{"formula": "molybdenum phosphide (MoP)", "sg": "P-6m2, no. 187", "case": "freestanding [2-1-10]-oriented nanowire, 1.58 nm in diameter,, modeled as a periodic Mo22P22 cell of 44 atoms", "xc": "PBEsol on rescaled r2SCAN geometries", "remark": "this method missed its lab check on elements' work functions", "work function [eV]": 4.55}
{"formula": "alpha-aluminum oxide", "case": "pair made of a hydrogen interstitial and a hydrogen interstitial, charge -1, spin 1/2, about C1 symmetry, nucleus: H with 2 Al at 1.91 to 1.94 Å and 6 O at 2.01 to 2.05 Å, part of the defect and with the most spin", "xc": "PBEsol on HSE06 geometries", "remark": "this charge is never the stable one", "isotropic hyperfine constant a of the ¹H nucleus [MHz]": 1270, "¹H anisotropic hyperfine constant b (A∥ = a + 2b) [MHz]": 8.19, "Voronoi spin population of the atom [electrons]": 0.607}
{"formula": "the reaction NH2* → NH* + H* on Mo(110)", "xc": "rev-vdW-DF2", "remark": "this method missed its lab check", "intrinsic activation energy of the surface step, from the adsorbed reactant [eV]": 0.52}
{"formula": "halite-type AlN with indium replacing 50% of the host cations", "case": "fully relaxed Al24In24N48 supercell, one special quasi-random structure", "xc": "HSE06 on r2SCAN+rVV10 geometries", "remark": "not checked against measurements", "valence band offset relative to the wurtzite phase (anion-aligned) [eV]": 0.49, "conduction band edge position relative to the wurtzite conduction band edge, aligned at the anions [eV]": 0.80}
{"formula": "Si0.5Ge0.5(100)(2×1) surface with one hydrogen atom bonded to each end of every dimer", "case": "Cl atom (in Cl3Ge; bonded to Ge; one of 3 alike) of reacted GeCl4 (split into Cl3Ge (on Ge) and Cl (on Si)), surface coverage 0.82 nm⁻²", "xc": "r2SCAN+rVV10", "remark": "one random arrangement of the alloy; other products may be lower", "d_Cl-Ge [Å]": 2.16, "vertical distance above the highest heavy atom of the adsorbate-free surface [Å]": 3.2}
{"formula": "SrPd2As2", "sg": "I4/mmm, no. 139", "case": "after r2SCAN structural relaxation", "xc": "r2SCAN+SOC + Boltzmann transport with a constant relaxation time", "remark": "the same calculation in r2SCAN missed its lab check on Hall coefficients for a constant mean free path; a component's sign depends on the scattering that is assumed", "normal Hall coefficient at 295 K (low field along a, negative for n-type conduction) [×10⁻¹⁰ m³/C]": 0.297, "RH (ordinary, B → 0, B ∥ c, T = 295 K, negative if electron-like) [×10⁻¹⁰ m³/C]": -0.725, "direction-averaged initial slope dρ_H/dB of the ordinary Hall resistivity at 295 K (negative if electron-like) [×10⁻¹⁰ m³/C]": -0.044}
{"formula": "4H-silicon carbide", "case": "cobalt dopant on a silicon site, 4H polytype, charge -1, spin 2, on the hexagonal site of Si, about Cs symmetry, nucleus: C with 3 Si at 1.84 to 1.85 Å and 1 Co at 2.00 Å, 2.0 Å from the atom with the most spin", "xc": "r2SCAN on HSE06 geometries", "remark": "the ground state is unsure", "Voronoi spin population of the atom [electrons]": 0.182}
{"formula": "amorphous In2O3", "case": "9 non-hydroxyl O atoms (those within 4 Å of the defect) at interstitial H (charge -1; as a hydroxyl; nearest metals In at 2.5 Å, In at 2.5 Å, In at 2.6 Å, In at 2.8 Å and In at 2.8 Å)", "xc": "DFT-r2SCAN", "remark": "not checked against measurements; a learned potential made the glass; it may ionize in a larger cell; metals trap two of the electrons, and in HSE06 such forms are almost never as stable as charge +1; includes a lasting rearrangement of the glass; without the cell's charged background, about 0.2 eV higher per unit of positive charge", "average defect-induced change in the initial-state O 1s binding energy of the same atoms [eV]": -0.06}
{"formula": "hydroxylated m-ZrO2(-111) with 4.5 bridging OH/nm²", "case": "reaction O-H* + Ru(EtCp)2 → O-Ru(EtCp)* + EtCpH (Ru(EtCp)2 = bis(ethylcyclopentadienyl)ruthenium) at a full inhibitor layer of butanethiol (bound by BuSH + OH* → C4H9S* + H2O; 3.0 per nm²), cell footprint 1.33 nm²", "xc": "ωB97M-V//r2SCAN+rVV10", "remark": "not checked against measurements; from a constrained structure, not a true saddle", "saddle-point energy relative to the isolated reactants [eV]": 2.92, "barrier height measured from the adsorbed state [eV]": 3.99, "ΔE‡ shift of the TS level by the inhibitor (inhibited − uninhibited, best site on each) [eV]": 1.91}
{"formula": "SiO2/4H-SiC structure with polar interfaces", "case": "Si atom (bonded to 2 O at 1.65 to 1.66 Å and 1 C at 1.89 Å; 1.5 Å from the defect's centre; 1.1 Å into the amorphous SiO2 from the interface at the C face (000-1) of 4H-SiC) at an O vacancy (charge 0; 1.7 Å into the amorphous SiO2 from the interface at the C face (000-1) of 4H-SiC) in a stack", "xc": "DFT-HSE06", "remark": "one small model of the interface", "IAO-derived net atomic charge q(Si) in the ground state [e]": 1.18}
{"formula": "amorphous InGaZnO4 (cooled at 270 K/ps)", "case": "In atom (neighbours O at 2.07, 2.15, 2.15, 2.20, 2.23 and 2.31 Å; nearest metal Ga at 2.99 Å; 4.33 Å from the defect) at interstitial H (charge 0; as H on metal; nearest metals Zn at 1.7 Å, Zn at 1.9 Å, In at 2.7 Å, Ga at 2.9 Å and Ga at 3.1 Å)", "xc": "HSE06 on r2SCAN geometries", "remark": "a learned potential made the glass; the structure isn't a minimum in HSE06; this method's Ga and In couplings were 30 to 70% too small in two measured radicals; the isotropic part lacks core polarization; this form is never the stable one in HSE06", "Fermi contact term for ¹¹⁵In [MHz]": -27.2, "¹¹⁵In hyperfine coupling tensor principal component (smallest in magnitude) [MHz]": -23.4, "principal value of A(¹¹⁵In) with the second-largest magnitude [MHz]": -29.0, "¹¹⁵In HFCC (largest-magnitude principal component) [MHz]": -29.3}
{"formula": "product complex for the gas-phase ligand-exchange reaction MoO2Cl2 + Si2H6 → MoH(O)2Cl + SiH3SiH2Cl", "case": "total electron spin 0", "xc": "ωB97M-V//ωB97X-D3(BJ)", "remark": "not checked against measurements", "enthalpy relative to the separated reactants at 298 K [kJ mol⁻¹]": 16.7}